Calculated properties

PET-OMat-S (machine-learned potential) gives a (100)-oriented surface of ThCr2Si2-type YIr2Si2 (8.0 Å thin film) a surface energy of 1.98 J/m^2.
EAM (force field) predicts that the (0001) surface of hcp Pb [P63/mmc] (14.6 Å film) has a surface energy of 0.35 J/m^2. Experimentally, Pb (Fm-3m) has a mean surface energy of 0.56 J/m² (generally measured just below the melting point).
PET-OMAD-S (machine-learned potential) gives a (110)-oriented surface of MoSi2-type Ti2Pd [I4/mmm, no. 139] (8.8 Å thin film) a surface energy of 1.92 J/m^2.
DFT (PBE) gives the (001) surface of stishovite (SiO2) [P42/mnm] (5.3 Å film) (remark: doubtful: it includes the strain energy of another functional's geometry) a surface energy of 0.59 J/m^2. In the lab, SiO2 (amorphous) shows a mean surface energy of 0.259 J/m² (296 K, heat of solution).
PET-OMAD-S (machine-learned potential) predicts that a (11-20)-oriented surface of In2Ga3As5 (indium gallium arsenide) [R3m, no. 160] (4.1 Å thin film) has a surface energy of 0.49 J/m^2.
RPBE predicts that a (001)-oriented surface of Ta2NbSi6 (tantalum niobium silicide) [C222, no. 21] (13.1 Å thin film) (remark: doubtful: it includes the strain energy of another functional's geometry) has a surface energy of 2.29 J/m^2.
DFT (PBEsol) predicts that a (10-11)-oriented surface of BaCd2Sb2 (barium cadmium antimonide) [P-3m1, no. 164] (11.0 Å thin film) has a surface energy of 0.33 J/m^2.
DFT (PBEsol) predicts that a (100)-oriented surface of BaSrRuO4 (barium strontium ruthenium oxide) [I4mm, no. 107] (7.8 Å thin film) has a surface energy of 1.04 J/m^2.
DFT (PBE) predicts that a (001)-oriented surface of Ni3Sn2Sb2 (nickel tin antimonide) [C2/m, no. 12] (15.4 Å thin film) (remark: doubtful: it includes the strain energy of another functional's geometry) has a surface energy of 0.59 J/m^2.
DFT (PBE) gives a (010)-oriented surface of alpha-HGaO2 [Pnma, no. 62] (4.5 Å thin film) (remark: doubtful: it includes the strain energy of another functional's geometry) a surface energy of 1.21 J/m^2.
DFT (PBEsol) predicts that the (010) surface of Ta2O5 [Pmmn] (13.0 Å film) has a surface energy of 0.74 J/m^2.
PET-MAD-S 1.6 (machine-learned potential) gives the (110) surface of MoN [I4/mmm] (8.0 Å film) a surface energy of 2.05 J/m^2.